Simulation summary

PBEsol predicts that Ti₂GeO₆ in C222, #21 (remark: doubtful: the cell and its end members may not have kept one structure) has a TiO₂–GeO₂ mixing energy (P6222 endmembers as reference) of -19.22 meV per atom.